Computed values

## SrAg2Se2 in I4/mmm
PBEsol results
lowest ω_opt(Γ) (< 0 if imaginary): 48.17 cm⁻¹

## MgZnO2 in R3m, P = 4 GPa
AM05 results
lowest ω_opt(Γ) (< 0 if imaginary): 113.2 cm⁻¹
average high-frequency dielectric constant: 3.747
orientationally averaged refractive index in the long-wavelength limit: 1.936
Δn (ne − no): -0.043

## Na5CuO4 in C2/m
PBEsol results
lowest ω_opt(Γ) (< 0 if imaginary): 119.9 cm⁻¹

## BaCa2Mg in P4/mmm
MACE-MPA-0 (machine-learned potential) results
lowest ω_opt(Γ) (< 0 if imaginary): 61.19 cm⁻¹